Calculated properties

orthorhombic Rb2PdO2 in Immm, no. 71 was studied in G0W0 with the Bethe-Salpeter equation (from r2SCAN) (remark: estimated for the indirect exciton, with the direct one at 2.05 eV), where its computed optical bandgap at the G0W0/BSE level equals 1.82 eV.